Computed values

PET-OMat-S (machine-learned potential) run on LaMgBiSb (No. 129) finished: energy of formation = -0.69 eV per atom
DFT-r2SCAN run on CsLaSb2O7 (P4/mmm) finished: energy of formation = -2.16 eV per atom
DFT-PBE run on CrAs2P2 (P21/c) finished: energy of formation = -0.09 eV per atom
SevenNet-0 (machine-learned potential) run on MnFeNi (No. 156) finished: energy of formation = 0.00 eV per atom
DFT-PBEsol run on K2AgF3 (No. 164) finished: energy of formation = -2.08 eV per atom
DFT-PBE run on W2Mo2SeS7 (No. 8) (remark: doubtful: it includes the strain energy of another functional's geometry) finished: energy of formation = -0.86 eV per atom
AM05 run on MnCoNi6 (P4/mmm) (remark: doubtful: it includes the strain energy of another functional's geometry) finished: energy of formation = -0.02 eV per atom
MACE-MPA-0 (machine-learned potential) run on InSb3Te6 (No. 160) (remark: doubtful: it includes the strain energy of another functional's geometry) finished: energy of formation = -0.18 eV per atom
DFT-r2SCAN run on TiAlN2 (No. 123) finished: energy of formation = -1.53 eV per atom
MACE-MPA-0 (machine-learned potential) run on Ti3MoN2 (Imm2) finished: energy of formation = -1.12 eV per atom
PBE+U run on Ba6VMn3O14 (No. 38) finished: energy of formation = -2.66 eV per atom
DFT-PBE run on L12 NbRu3 finished: energy of formation = -0.14 eV per atom
DFT-PBE run on CuGeAlAs2 (Pmmm) finished: energy of formation = 0.22 eV per atom
PET-MAD-S 1.6+D3(BJ) (machine-learned potential) run on ordered In0.5Ga0.5As (No. 8), Cm order with 61% unlike pairs finished: energy of formation = -0.39 eV per atom
DFT (LDA) run on Co3Au3Sn2 (R3m) finished: energy of formation = 0.14 eV per atom
DFT-r2SCAN run on In2AuSb3 (No. 164) finished: energy of formation = -0.05 eV per atom